{"formula": "trigonal GaBiTeO6", "sg": "#149", "xc": "PBE0", "V/N [Å³/atom]": 12.8}
{"formula": "La3Ni3Zn", "sg": "Cmcm", "xc": "r²SCAN", "V/N [Å³/atom]": 21.0}
{"formula": "monoclinic Cd2Ge2Sb3P", "sg": "#5", "xc": "r²SCAN+rVV10", "V/N [Å³/atom]": 28.6}
{"formula": "orthorhombic InZnGeAs3", "sg": "#21", "xc": "r²SCAN", "V/N [Å³/atom]": 24.4}
{"formula": "Zr2ZnAl3", "sg": "R-3m", "xc": "r²SCAN+rVV10", "V/N [Å³/atom]": 17.2}
{"formula": "monoclinic ordered Sc0.25Ga0.75N", "sg": "#8", "xc": "r²SCAN", "V/N [Å³/atom]": 12.1}
{"formula": "SrMnSeO6", "sg": "P312", "xc": "r²SCAN+U", "V/N [Å³/atom]": 12.6}
{"formula": "LuScO2", "sg": "R-3m", "xc": "r²SCAN", "V/N [Å³/atom]": 15.9}